We ran r²SCAN+SOC on a neutral vacant Pd site (next to 5 Pd, 8 Zn and 1 Zr) in Zn5Pd4Zr [P4/mmm, tetragonal] (vs. pure elements, 40 atoms/cell) and found that its defect formation energy is 1.56 eV.